Simulation summary

- dipotassium tritelluride (K₂Te₃) (space group Pnma), strained +1.2% in shear between [010] and [001]: PBE+D3(BJ) m_e* 0.20 m₀
- GeS₂O₆ (space group P2₁/c): PBE Debye temperature from elastic wave velocities 422.4 K